DFT results

Q: What does r²SCAN give for Sc15CoGe32 [Cm]?
A: The E$_{form}$ is -0.5 eV atom⁻¹.

Task: estimate the r²SCAN result for monoclinic Sc$_3$GeSe$_2$ [C2/m, #12].
Answer: E$_{form}$ -1.6 eV atom⁻¹

Task: estimate the HSE06 result for CaBiTaO5 [P21/c].
Answer: E$_{form}$ -2.5 eV atom⁻¹

Task: estimate the r²SCAN result for cubic Tb$_3$Cu$_{20}$Sb$_{11}$ [F$\bar{4}$3m, #216].
Answer: E$_{form}$ -0.2 eV atom⁻¹

Task: estimate the r2SCAN+rVV10 result for GaAlP2 [P-4m2].
Answer: E$_{form}$ -0.6 eV atom⁻¹

Task: estimate the r2SCAN+rVV10 result for orthorhombic NaSrTa$_2$O$_6$ [Cmmm, #65].
Answer: E$_{form}$ -3.1 eV atom⁻¹

Q: What does r²SCAN give for tetragonal Li$_2$HgHfF$_8$ [I$\bar{4}$, #82]?
A: The E$_{form}$ is -3.2 eV atom⁻¹.

Q: What does r2SCAN+rVV10 give for orthorhombic GdB [Cmcm, #63]?
A: The E$_{form}$ is -0.4 eV atom⁻¹.

Task: estimate the r²SCAN result for orthorhombic Ho$_3$GaO$_6$ [Cmc2$_1$, #36].
Answer: E$_{form}$ -3.5 eV atom⁻¹

Q: What does r2SCAN+rVV10 give for tetragonal La$_3$Si$_6$N$_{11}$ [P4bm, #100]?
A: The E$_{form}$ is -1.6 eV atom⁻¹.

Q: What does r²SCAN give for tetragonal Ni$_8$Ga [I4/mmm, #139]?
A: The E$_{form}$ is -0.1 eV atom⁻¹.

Task: estimate the r²SCAN result for Sc17Ir6ReO36 [P1].
Answer: E$_{form}$ -2.9 eV atom⁻¹